First-principles data

When the In-In pair (In_Si–In_Si) in diamond cubic elemental silicon (Fd-3m, #227) (charge -1, spin 1/2, about D3d symmetry, nucleus: Si with 3 Si at 2.33 to 2.34 Å and 1 In at 2.51 Å, 2.51 Å from the atom with the most spin, mean of 6 alike) is calculated with HSE06 (remark: the isotropic part lacks core polarization), the Fermi-contact hyperfine coupling a for silicon-29 is -4.25 MHz and the axial spin-dipolar term b of the ²⁹Si A-tensor (A∥ = a_iso + 2b) is -2.85 MHz.